- WMoS4 [P-6m2]: DD-r²SCANH with spin-orbit coupling difference between the lowest direct and fundamental band gaps (E_dir − Eg) in DD-r2SCANH 0.45 eV
- In4S3 [Pnnm]: hybrid DFT (HSE06) volume 26.4 Å³ per atom
- V₃Co₂PN [Fd-3m]: DFT (r2SCAN) formation energy -0.81 eV/atom
- Ba₃V₂Se₈ [I-43d]: DFT (r2SCAN) crystallographic density Dx 4.47 g/cm3, signed distance to the hull of all other phases (positive above) -5 meV/atom, cohesive energy Ec 4.26 eV/atom
- AuAlSnTe₄ [I-4]: HSE06+D3 calculated Eg (direct) 0.88 eV, signed distance to the hull of all other phases (positive above) 37 meV/atom
- LiGa₃SnP₄ [P3m1], temperature: 300: Boltzmann equation in PET-MAD, on a structure that the potential relaxed and DFT didn't coherence fraction κC/κL at 300 K (MLIP, BTE) 0.53 %, proportion of heat-carrying phonon scattering due to 4-phonon interactions at 300 K (Peierls-Boltzmann equation, machine-learning force field) 9.4 %, Λ at κ_cum/κL = 0.5 (MLP-based phonon BTE, 300 K) 88.9 nm, phonon thermal conductivity along a at 300 K from the BTE with MLIP force constants 21.30 W/(m·K), bb component of the lattice thermal conductivity tensor at 300 K (BTE with MLIP force constants) 21.30 W/(m·K), κph ∥ c (300 K, BTE, ML potential) 3.25 W/(m·K)
- La₇Mo₇O₃₀ [R3]: r²SCAN+U crystallographic density Dx 6.07 g/cm3, signed distance to the hull of all other phases (positive above) 8 meV/atom
- Na₄Au₂O [P4/nmm]: DFT (r2SCAN) calculated energy gap 0.00 eV